Computed values

1. Si(100)-(2×1) surface with every surface dimer terminated by one Cl per atom, etch step Cl(g) → Cl (on the site's own Si), with the surface's Ge-Si (the named bond) parted (the first reaction of Cl• near the Si-Ge back bond of (*Ge)(*Si)SiCl2; once the site has reacted with 1 Cl2; Ge in place of one of the site's Si neighbours), 1.18 nm² cell: r2SCAN+rVV10 (remark: includes the strain of a crowded layer; the saddle may be that of another motion) zero-point correction to the activation barrier (from the adsorbed state) 0.00 eV
2. α-cristobalite SiO<sub>2</sub>(101) with 4.9 single Si-OH groups per nm², reaction O-Si(OEt)3* → O-Si(OH)(OEt)2* + CH2=CH2 (alkene elimination; following O-H* + Si(OEt)4 → O-Si(OEt)3* + EtOH; the grafted Si is bonded to one O of the surface), 1.63 nm² cell: r2SCAN+rVV10 zero-point correction to the activation barrier -0.20 eV, zero-point correction to the reaction energy (to the separated products) -0.15 eV